Computed values

formula	symmetry	functional	result
IrMgPdZr	F-43m, #216	DFT (r2SCAN)	mean Bader effective charge Q$_{B}$ of Mg 1.60 e; mean Bader effective charge Q$_{B}$ of Zr 1.74 e; mean Bader effective charge Q$_{B}$ of Ir -2.13 e; mean Bader effective charge Q$_{B}$ of Pd -1.21 e
CuAu4Zn3	I4/mmm	DFT (r2SCAN)	mean Bader effective charge Q$_{B}$ of Cu 0.34 e; mean Bader effective charge Q$_{B}$ of Au -0.56 e; mean Bader effective charge Q$_{B}$ of Zn 0.64 e
In$_{2}$Ir$_{3}$Zn	P4/mmm, #123	DFT (r2SCAN)	mean Bader effective charge Q$_{B}$ of Ir -0.82 e; mean Bader effective charge Q$_{B}$ of Zn 0.62 e; mean Bader effective charge Q$_{B}$ of In 0.92 e
Ca$_{3}$O$_{7}$Ti$_{2}$	Cmcm, #63	DFT (r2SCAN)	mean Bader effective charge Q$_{B}$ of Ca 1.60 e; mean Bader effective charge Q$_{B}$ of Ti 2.33 e; mean Bader effective charge Q$_{B}$ of O -1.35 e
Cl$_{3}$IrSr$_{4}$	P2/c, #13	r²SCAN+rVV10	mean Bader effective charge Q$_{B}$ of Sr 1.36 e; mean Bader effective charge Q$_{B}$ of Ir -2.65 e; mean Bader effective charge Q$_{B}$ of Cl -0.93 e
C$_{12}$H$_{8}$ClNO$_{5}$S	P-1, #2	r²SCAN+rVV10	mean Bader effective charge Q$_{B}$ of C 0.06 e; mean Bader effective charge Q$_{B}$ of H 0.11 e; mean Bader effective charge Q$_{B}$ of O -0.99 e; mean Bader effective charge Q$_{B}$ of N 0.38 e; mean Bader effective charge Q$_{B}$ of S 3.25 e; mean Bader effective charge Q$_{B}$ of Cl -0.24 e
C3H8CoN2O6	P212121	r²SCAN+U+rVV10	mean Bader effective charge Q$_{B}$ of N -0.78 e; mean Bader effective charge Q$_{B}$ of H 0.33 e; mean Bader effective charge Q$_{B}$ of Co 1.47 e; mean Bader effective charge Q$_{B}$ of C 1.70 e; mean Bader effective charge Q$_{B}$ of O -1.28 e
CrIn$_{2}$MnO$_{6}$	P1, #1	r²SCAN+U	mean Bader effective charge Q$_{B}$ of Mn 1.83 e; mean Bader effective charge Q$_{B}$ of In 1.96 e; mean Bader effective charge Q$_{B}$ of Cr 1.88 e; mean Bader effective charge Q$_{B}$ of O -1.27 e